Computed values

We ran r2SCAN + SOC on free carriers (electrons) in Be2(BO3)F [R-3c] and found that its Seebeck coefficient at 300 K (doping 1e+18 per cm³) is -432 μV/K, its Seebeck coefficient at 300 K (doping 1e+19 per cm³) is -239 μV/K and its Seebeck coefficient at 300 K (doping 1e+20 per cm³) is -83 μV/K. When electrons in Mg3N2 [Ia-3] is calculated with HSE06 + SOC, the Seebeck coefficient at 300 K (doping 1e+18 per cm³) is -298 μV/K, the Seebeck coefficient at 300 K (doping 1e+19 per cm³) is -124 μV/K and the Seebeck coefficient at 300 K (doping 1e+20 per cm³) is -32 μV/K. We ran HSE06 on mobile holes (h⁺) in scheelite SmVO4 and found that its Seebeck coefficient at 300 K (doping 1e+18 per cm³) is 740 μV/K, its Seebeck coefficient at 300 K (doping 1e+19 per cm³) is 541 μV/K, its Seebeck coefficient at 300 K (doping 1e+20 per cm³) is 345 μV/K and its Seebeck coefficient at 300 K (doping 1e+21 per cm³) is 162 μV/K. We ran r2SCAN + SOC on mobile holes (h⁺) in CsNa3Li12Ge4O16 [I4/m] and found that its Seebeck coefficient at 300 K (doping 1e+18 per cm³) is 687 μV/K, its Seebeck coefficient at 300 K (doping 1e+19 per cm³) is 488 μV/K, its Seebeck coefficient at 300 K (doping 1e+20 per cm³) is 292 μV/K and its Seebeck coefficient at 300 K (doping 1e+21 per cm³) is 109 μV/K. When free carriers (electrons) in Pb2TiO4 [Pnma] is calculated with HSE06 + SOC, the Seebeck coefficient at 300 K (doping 1e+18 per cm³) is -558 μV/K, the Seebeck coefficient at 300 K (doping 1e+19 per cm³) is -361 μV/K, the Seebeck coefficient at 300 K (doping 1e+20 per cm³) is -177 μV/K and the Seebeck coefficient at 300 K (doping 1e+21 per cm³) is -51 μV/K. When free carriers (electrons) in SbTe [P-3m1] is calculated with r2SCAN + SOC (remark: The undoped crystal's own electrons and holes change the coefficient by 10 μV/K or more up to 10¹⁹ per cm³ at 300 K, up to 10²⁰ at 600 K and up to 10²⁰ at 900 K, and the second set's often at heavier doping and lower temperature too. Those values, of which some even have their sign reversed, hang on the overlap, and on giving electrons and holes the same relaxation time. r2SCAN can close a real gap. HSE06 gives these bands no gap), the Seebeck coefficient at 300 K (doping 1e+18 per cm³) is 71 μV/K, the Seebeck coefficient at 300 K (doping 1e+19 per cm³) is 63 μV/K, the Seebeck coefficient at 300 K (doping 1e+20 per cm³) is -44 μV/K and the Seebeck coefficient at 300 K (doping 1e+21 per cm³) is -42 μV/K. We ran r2SCAN + SOC on free carriers (electrons) in α-cristobalite SiO2 [P41212] and found that its Seebeck coefficient at 300 K (doping 1e+18 per cm³) is -413 μV/K, its Seebeck coefficient at 300 K (doping 1e+19 per cm³) is -222 μV/K and its Seebeck coefficient at 300 K (doping 1e+20 per cm³) is -73 μV/K. When mobile holes (h⁺) in PdSb2F12 [P-1] is calculated with HSE06 + SOC (remark: The holes are so heavy that they may hop rather than move in bands, which the calculation assumes), the Seebeck coefficient at 300 K (doping 1e+18 per cm³) is 792 μV/K, the Seebeck coefficient at 300 K (doping 1e+19 per cm³) is 594 μV/K, the Seebeck coefficient at 300 K (doping 1e+20 per cm³) is 395 μV/K and the Seebeck coefficient at 300 K (doping 1e+21 per cm³) is 189 μV/K.